First-principles data

PET-OMat-S (machine-learned potential) gives Ga2SbSe [R-3m] a bulk modulus B of 53 GPa.
PET-OMAD-S (machine-learned potential) gives ordered Hf0.5Ti0.5Mo [P4/mmm] a bulk modulus B of 154 GPa.
Measurements on AlCuSe2 (chalcopyrite, I-42d) find a bulk modulus of 84 GPa. PBEsol predicts that AlCuSe2 [P4_2/m] has a bulk modulus B of 14 GPa.
HSE06 predicts that Ga2CoRu [P4/mmm] has a bulk modulus B of 216 GPa.
PBEsol gives ordered CuGa0.5In1.5 [P-4m2] a bulk modulus B of 72 GPa.
vdW-DF2 gives ordered In0.75Ga0.25Sb [P-4m2] a bulk modulus B of 29 GPa.
PET-OMAD-S (machine-learned potential) predicts that AlInTi2C [P4/mmm] has a bulk modulus B of 140 GPa.
MACE-MPA-0 (machine-learned potential) gives CoNi2Cs2S4 [Fmmm] (remark: doubtful: it relaxed to a cell whose proportions differ from the given one's by over 8%) a bulk modulus B of 22 GPa.